| Compound | System | Functional | Remark | Result |
|---|---|---|---|---|
| a 6-atom Pt cluster on a free monolayer of MoS2, with one top S in 16 missing | lowest form found, unreacted with the surface | rev-vdW-DF2 | the same calculation in r2SCAN+rVV10 missed its lab check; each separated part has a vacancy of its own | per-atom dissociation energy of the supported cluster into isolated adatoms -1.12 eV; E_(N−1) + E_1 − E_N (adsorbed clusters and isolated adatom) -1.04 eV; dissociation energy into adsorbed 4-atom and 2-atom clusters 0.09 eV; dissociation energy into adsorbed 3-atom and 3-atom clusters 0.36 eV |
| a 2-atom Mo cluster on Rh(111) | lowest form found, unreacted with the surface | DFT-PBEsol | the same calculation in r2SCAN+rVV10 missed its lab check | per-atom dissociation energy of the supported cluster into isolated adatoms 0.01 eV; E_(N−1) + E_1 − E_N (adsorbed clusters and isolated adatom) 0.01 eV; energy per atom above the bulk-metal reference 1.45 eV; binding energy per atom relative to free atoms (positive = bound) 5.67 eV |
| cluster of 4 Sn atoms on TiN(111) where the next N layer is replaced in full by NH | lowest-energy structure found, unreacted with the surface | DFT-PBEsol | the same calculation in r2SCAN+rVV10 missed its lab check; an idealized termination | per-atom dissociation energy of the supported cluster into isolated adatoms -0.12 eV; E_(N−1) + E_1 − E_N (adsorbed clusters and isolated adatom) 1.07 eV; dissociation energy into adsorbed 2-atom and 2-atom clusters 0.60 eV |
| 4-atom Au cluster on the bare, p(2×2)-reconstructed Ge(100) surface with buckled dimers | lowest-energy structure found, unreacted with the surface | DFT-PBEsol | the same calculation in r2SCAN+rVV10 missed its lab check; may include a change of the surface itself; rests on an intact structure that is metastable against reacting with the surface; the flat form isn't level | per-atom dissociation energy of the supported cluster into isolated adatoms 0.35 eV |
| 2-atom Au cluster on θ-TaN(0001) with a full layer of NH in the sites of the next N | lowest-energy structure found, unreacted with the surface | RPBE | the same calculation in r2SCAN+rVV10 missed its lab check; an idealized termination | per-atom dissociation energy of the supported cluster into isolated adatoms 0.47 eV; E_(N−1) + E_1 − E_N (adsorbed clusters and isolated adatom) 0.94 eV; energy per atom above the bulk-metal reference 1.22 eV; binding energy per atom relative to free atoms (positive = bound) 1.24 eV |
| Al_4 on clean α-Al2O3(0001) | lowest-energy structure found, unreacted with the surface | HSE06+D3(BJ)//r2SCAN+rVV10 | the same calculation in r2SCAN+rVV10 missed its lab check | per-atom dissociation energy of the supported cluster into isolated adatoms 0.47 eV; binding energy per atom relative to free atoms (positive = bound) 3.18 eV; dissociation energy into adsorbed 2-atom and 2-atom clusters 1.55 eV |
| Au_n (n = 3) on O-precovered Ru(0001) (¼ ML O in hcp hollows, 2×2 periodicity) | lowest-energy structure found, unreacted with the surface | RPBE | the same calculation in r2SCAN+rVV10 missed its lab check | per-atom dissociation energy of the supported cluster into isolated adatoms 0.07 eV; E_(N−1) + E_1 − E_N (adsorbed clusters and isolated adatom) 0.23 eV; energy per atom above the bulk-metal reference 0.25 eV; binding energy per atom relative to free atoms (positive = bound) 2.21 eV |
| 3-atom Rh cluster on the bare, p(2×2)-reconstructed Si(100) surface with buckled dimers | best structure found, including reacted configurations | r2SCAN+rVV10 | this method missed its lab check; an atom lies within the surface; it reacts with the surface, and a lower structure may well be missing | per-atom dissociation energy of the supported cluster into isolated adatoms 0.77 eV; energy per atom above the bulk-metal reference -0.30 eV; binding energy per atom relative to free atoms (positive = bound) 6.09 eV |
| a 5-atom Ta cluster on Cu(111) | lowest form found, unreacted with the surface | RPBE | the same calculation in r2SCAN+rVV10 missed its lab check | per-atom dissociation energy of the supported cluster into isolated adatoms 2.31 eV; E_(N−1) + E_1 − E_N (adsorbed clusters and isolated adatom) 3.04 eV; energy per atom above the bulk-metal reference 1.84 eV; binding energy per atom relative to free atoms (positive = bound) 5.64 eV |
| a 2-atom Ru cluster on bare WC(0001), ending in W | lowest form found, unreacted with the surface | DFT-PBEsol | the same calculation in r2SCAN+rVV10 missed its lab check | per-atom dissociation energy of the supported cluster into isolated adatoms 0.11 eV; E_(N−1) + E_1 − E_N (adsorbed clusters and isolated adatom) 0.21 eV; energy per atom above the bulk-metal reference 0.64 eV; binding energy per atom relative to free atoms (positive = bound) 7.13 eV |
| 6-atom W cluster on α-cristobalite SiO2(101) at 4.9 F nm⁻² | lowest-energy structure found, unreacted with the surface | DFT-PBEsol | the same calculation in r2SCAN+rVV10 missed its lab check; rests on an intact structure that is metastable against reacting with the surface | per-atom dissociation energy of the supported cluster into isolated adatoms 5.51 eV; E_(N−1) + E_1 − E_N (adsorbed clusters and isolated adatom) 6.89 eV; energy per atom above the bulk-metal reference 3.56 eV; binding energy per atom relative to free atoms (positive = bound) 5.59 eV; dissociation energy into adsorbed 3-atom and 3-atom clusters 8.79 eV |
| Ir2/Ir(111) | lowest-energy structure found, unreacted with the surface | r2SCAN+rVV10 | this method missed its lab check | per-atom dissociation energy of the supported cluster into isolated adatoms 0.38 eV; E_(N−1) + E_1 − E_N (adsorbed clusters and isolated adatom) 0.76 eV; energy per atom above the bulk-metal reference 1.78 eV; binding energy per atom relative to free atoms (positive = bound) 5.80 eV |
| Rh_2 cluster on the clean TaC(100) surface | lowest-energy structure found, unreacted with the surface | r2SCAN+rVV10 | this method missed its lab check | per-atom dissociation energy of the supported cluster into isolated adatoms 0.31 eV; E_(N−1) + E_1 − E_N (adsorbed clusters and isolated adatom) 0.63 eV; energy per atom above the bulk-metal reference 0.75 eV; binding energy per atom relative to free atoms (positive = bound) 5.04 eV |
| a 2-atom W cluster on chlorinated monoclinic HfO2(-111), with 2.3 terminal Cl and 6.9 bridging Cl per nm² | lowest form found, including any reaction with the surface | rev-vdW-DF2 | the same calculation in r2SCAN+rVV10 missed its lab check; may include a change of the surface itself; it reacts with the surface, and a lower structure may well be missing | per-atom dissociation energy of the supported cluster into isolated adatoms 0.52 eV; energy per atom above the bulk-metal reference 4.06 eV; binding energy per atom relative to free atoms (positive = bound) 4.68 eV |
| Au4 adsorbed on single-layer 1T-HfS2 | lowest-energy structure found, unreacted with the surface | r2SCAN+rVV10 | this method missed its lab check; rests on an intact structure that is metastable against reacting with the surface | per-atom dissociation energy of the supported cluster into isolated adatoms 1.09 eV; E_(N−1) + E_1 − E_N (adsorbed clusters and isolated adatom) 1.36 eV |
| a 6-atom Ta cluster on monolayer h-BN | lowest form found, unreacted with the surface | rev-vdW-DF2 | the same calculation in r2SCAN+rVV10 missed its lab check | per-atom dissociation energy of the supported cluster into isolated adatoms 4.61 eV; E_(N−1) + E_1 − E_N (adsorbed clusters and isolated adatom) 5.70 eV; energy per atom above the bulk-metal reference 2.96 eV; binding energy per atom relative to free atoms (positive = bound) 5.30 eV; dissociation energy into adsorbed 4-atom and 2-atom clusters 6.66 eV; dissociation energy into adsorbed 3-atom and 3-atom clusters 4.43 eV |
| 2-atom Ir cluster on bare C54-TiSi2(001) | best structure found, including reacted configurations | r2SCAN+rVV10 | this method missed its lab check; may include a change of the surface itself; it reacts with the surface, and a lower structure may well be missing; the thin slab distorts; the surface is metastable, as it has a lower form | per-atom dissociation energy of the supported cluster into isolated adatoms -0.02 eV; energy per atom above the bulk-metal reference -1.13 eV; binding energy per atom relative to free atoms (positive = bound) 8.71 eV |
| Cu_3 cluster on the clean ZrN(100) surface | lowest-energy structure found, unreacted with the surface | DFT-PBEsol | the same calculation in r2SCAN+rVV10 missed its lab check | per-atom dissociation energy of the supported cluster into isolated adatoms 0.54 eV; E_(N−1) + E_1 − E_N (adsorbed clusters and isolated adatom) 0.70 eV; energy per atom above the bulk-metal reference 1.18 eV; binding energy per atom relative to free atoms (positive = bound) 2.90 eV |
| Ti6 cluster on Ta(110) | lowest-energy structure found, unreacted with the surface | r2SCAN+rVV10 | this method missed its lab check | per-atom dissociation energy of the supported cluster into isolated adatoms 0.31 eV; E_(N−1) + E_1 − E_N (adsorbed clusters and isolated adatom) 0.40 eV; energy per atom above the bulk-metal reference -0.05 eV; binding energy per atom relative to free atoms (positive = bound) 4.93 eV; dissociation energy into adsorbed 4-atom and 2-atom clusters 0.61 eV; dissociation energy into adsorbed 3-atom and 3-atom clusters 0.58 eV |
| Ti5 cluster adsorbed on monolayer WSe2 | lowest-energy structure found, unreacted with the surface | DFT-PBEsol | the same calculation in r2SCAN+rVV10 missed its lab check; rests on an intact structure that is metastable against reacting with the surface | per-atom dissociation energy of the supported cluster into isolated adatoms 1.71 eV; E_(N−1) + E_1 − E_N (adsorbed clusters and isolated adatom) 2.17 eV; energy per atom above the bulk-metal reference 2.01 eV; binding energy per atom relative to free atoms (positive = bound) 3.81 eV; dissociation energy into adsorbed 3-atom and 2-atom clusters 2.26 eV |
| Mo5 cluster adsorbed on monolayer WS2 | lowest-energy structure found, unreacted with the surface | rev-vdW-DF2 | the same calculation in r2SCAN+rVV10 missed its lab check; rests on an intact structure that is metastable against reacting with the surface | per-atom dissociation energy of the supported cluster into isolated adatoms 2.96 eV; E_(N−1) + E_1 − E_N (adsorbed clusters and isolated adatom) 4.07 eV; energy per atom above the bulk-metal reference 2.80 eV; binding energy per atom relative to free atoms (positive = bound) 3.96 eV; dissociation energy into adsorbed 3-atom and 2-atom clusters 4.35 eV |
| 2-atom Ir cluster on bare β-Si3N4(0001) | lowest-energy structure found, unreacted with the surface | DFT-PBEsol | the same calculation in r2SCAN+rVV10 missed its lab check; the surface is metastable, as it has a lower form | per-atom dissociation energy of the supported cluster into isolated adatoms 0.33 eV; E_(N−1) + E_1 − E_N (adsorbed clusters and isolated adatom) 0.65 eV; energy per atom above the bulk-metal reference 1.19 eV; binding energy per atom relative to free atoms (positive = bound) 7.19 eV |
| Ir_3 cluster on the clean InP(110) surface | best structure found, including reacted configurations | DFT-PBEsol | the same calculation in r2SCAN+rVV10 missed its lab check; an atom lies within the surface; may include a change of the surface itself; it reacts with the surface, and a lower structure may well be missing | per-atom dissociation energy of the supported cluster into isolated adatoms 1.42 eV |
| Ag5/Ag(111) | lowest-energy structure found, unreacted with the surface | DFT-PBEsol | the same calculation in r2SCAN+rVV10 missed its lab check | per-atom dissociation energy of the supported cluster into isolated adatoms 0.28 eV; E_(N−1) + E_1 − E_N (adsorbed clusters and isolated adatom) 0.47 eV; energy per atom above the bulk-metal reference 0.47 eV; binding energy per atom relative to free atoms (positive = bound) 2.62 eV; dissociation energy into adsorbed 3-atom and 2-atom clusters 0.78 eV |